DFT results

When wurtzite aluminum arsenide (on the lattice of GaAs) is calculated with DFT (r2SCAN), the computed smallest valence-to-conduction band gap at the same k-point is 2.339 eV. Experimentally, unstrained AlAs (F-43m) has a smallest direct gap of 3.0 eV (300 K).

When orthorhombic Ru<sub>3</sub>IrO<sub>8</sub> in Cmmm, orthorhombic (+2% biaxial strain in the (010) plane, other dimensions held) is calculated with WC, the near-Fermi-level density of states (DOS, window half-width ≈ 0.4 eV) is 0.580 states/eV per atom.

When trigonal K<sub>2</sub>NaCl<sub>3</sub> in P-3m1, trigonal (-0.75% biaxial strain in the (0001) plane) is calculated with DFT (PBEsol), the computed smallest valence-to-conduction band gap at the same k-point is 5.028 eV.

When orthorhombic ordered Sn<sub>0.25</sub>Si<sub>0.75</sub>O<sub>2</sub> in Immm, orthorhombic is calculated with SevenNet-l3i5 (machine-learned potential), the K<sub>0</sub> is 230 GPa.

When MgZn2-type HfAl<sub>2</sub> (+3% biaxial strain in the (0001) plane) is calculated with DFT (PBEsol), the volume is 17.7 A^3/atom.

We ran PBE+D3(BJ) on Sb2Se2Te in R-3m (+2% biaxial strain in the (0001) plane, other dimensions held) and found that its lowest optical-branch frequency at the BZ center (negative for an imaginary mode) is 54.45 1/cm.

When TiTaSi4 in Amm2 (-0.75% biaxial strain in the (001) plane) is calculated with DFT (PBEsol), the computed energy band gap is 0.00 eV.

When monoclinic Sn<sub>6</sub>SSe<sub>3</sub>Te<sub>2</sub> in C2/m, monoclinic is calculated with DFT (PBEsol), the volume is 27.3 A^3/atom.